Calculated properties

At the HSE06 on r²SCAN geometries level, an H atom (neighbours Ga at 1.62 Å (which has 3 O), Ga at 1.69 Å (4 O); nearest O at 2.39 and 2.54 Å) at an O vacancy holding one H (charge +1; as H on metal; the missing O was bonded to 3 Ga; nearest metals Ga at 1.6 Å, Ga at 1.9 Å, Ga at 2.3 Å, Ga at 3.2 Å and Ga at 3.6 Å) in amorphous Ga-Zn-O with Ga:Zn = 5:1 (remark: such values missed their lab check, which had only other elements; a learned potential made the glass; includes a lasting rearrangement of the glass) shows a ²H quadrupole coupling constant C_Q of 0.087 MHz and an electric field gradient asymmetry parameter of 0.47.

At the r2SCAN level, an H atom (neighbours In at 1.79 Å (which has 5 O), Ga at 1.97 Å (4 O), Zn at 2.00 Å (4 O); nearest O at 2.16 and 2.42 Å) at interstitial H (charge -1; as H on metal; nearest metals In at 1.8 Å, Ga at 2.0 Å, Zn at 2.0 Å, Ga at 2.8 Å and Ga at 3.1 Å) in amorphous indium gallium zinc oxide with an atomic ratio of In:Ga:Zn = 3:2:1 (remark: such values missed their lab check, which had only other elements; a learned potential made the glass; usually not the lowest form at this charge) shows a ²H quadrupole coupling constant C_Q of 0.052 MHz and an electric field gradient asymmetry parameter of 0.55.